Computed values

We ran HSE06 hybrid DFT on the (11-20) surface of Hg2Mg3S4Se (R3m) (8.2 Å film) and found that its ionization energy is 6.30 eV.